## transfer of one hydrogen atom from HCOOH* to the surface, leaving HCOO*, on Rh(211) initially covered with 1.7 EtCp groups/nm², surface cell area 1.78 nm²
harmonic transition-state theory on rev-vdW-DF2 results
remark: this method missed its lab check on clean surfaces' barriers; any barrier to entering the layer is left out
decadic logarithm of the reactive sticking coefficient at 300 °C in the absence of blocking by the layer: 0.0

## the reaction MoI4* → MoI3* + I* on Mo(110) precovered with 10.7 O per nm², 1.12 nm² cell
harmonic transition-state theory on rev-vdW-DF2 results
remark: this method missed its lab check on clean surfaces' barriers; the layer has a lower arrangement that the search missed; the saddle has no imaginary mode on a rigid slab; the layer rearranges into a higher form than its reference, and a lower one may exist; may be too fast, as any rise to the separated fragments isn't counted
decadic logarithm of the reactive sticking coefficient at 300 °C in the absence of blocking by the layer: 0.0

## reaction Ru(dmpd)2* → Ru(dmpd)* + dmpd* on Ru(0001) precovered with 3.8 NH per nm², 1.59 nm² cell, dmpd: 2,4-dimethylpentadienyl
harmonic transition-state theory on RPBE//rev-vdW-DF2 results
remark: the path may rise further; any barrier to entering the layer is left out; only an estimate, as no saddle converged; may be too fast, as any rise to the separated fragments isn't counted
decadic logarithm of the reactive sticking coefficient at 300 °C in the absence of blocking by the layer: -26.0

## loss of one H atom from adsorbed Ir(CH2CHCH2)3 to the Ir(111) surface, leaving Ir(CH2CHCH2)2(CH2CCH2)* and H*, at a NH precoverage of 5.6 per nm², surface cell area 1.61 nm²
harmonic transition-state theory on r2SCAN+rVV10//rev-vdW-DF2 results
remark: the same calculation in rev-vdW-DF2 missed its lab check on clean surfaces' barriers; the layer has a lower arrangement that the search missed; the search may have missed a lower arrangement of the layer; any barrier to entering the layer is left out; may be too fast, as any rise to the separated fragments isn't counted
decadic logarithm of the reactive sticking coefficient at 300 °C in the absence of blocking by the layer: -3.0